First-principles data

- ordered Mg0.25Zn0.75Se (I-42m): NEVPT2 energy of Co²⁺'s ⁴T1(F) band 0.766 eV, energy of Co²⁺'s ⁴T1(P) band 2.31 eV
- SSe2Zn3 (Cmc21): NEVPT2 energy of Co²⁺'s ⁴T1(F) band 0.819 eV, energy of Co²⁺'s ⁴T1(P) band 2.35 eV
- Ag2GeHgSSe3 (Pmn21): NEVPT2 energy of Co²⁺'s ⁴T1(F) band 0.755 eV, energy of Co²⁺'s ⁴T1(P) band 2.32 eV
- HgCd2Te2Se (Cm): NEVPT2 energy of Co²⁺'s ⁴T1(F) band 0.612 eV, energy of Co²⁺'s ⁴T1(P) band 2.21 eV
- BeCdGe2As4 (I-4): NEVPT2 energy of Co²⁺'s ⁴T1(F) band 1.06 eV, energy of Co²⁺'s ⁴T1(P) band 2.46 eV
- CdS3Zn2 (Cmc21): NEVPT2 energy of Co²⁺'s ⁴T1(F) band 0.81 eV, energy of Co²⁺'s ⁴T1(P) band 2.34 eV
- AgMg2InTe4 (I-42m): NEVPT2 energy of Co²⁺'s ⁴T1(F) band 0.675 eV, energy of Co²⁺'s ⁴T1(P) band 2.26 eV
- AgInTe4Zn2 (I-42m): NEVPT2 energy of Co²⁺'s ⁴T1(F) band 0.728 eV, energy of Co²⁺'s ⁴T1(P) band 2.28 eV
- ordered Mg0.5Cd0.25Zn0.25Se (I-42m): NEVPT2 energy of Co²⁺'s ⁴T1(F) band 0.735 eV, energy of Co²⁺'s ⁴T1(P) band 2.29 eV
- ordered Mg0.8Zn0.2Se (P21): NEVPT2 energy of Co²⁺'s ⁴T1(F) band 0.722 eV, energy of Co²⁺'s ⁴T1(P) band 2.30 eV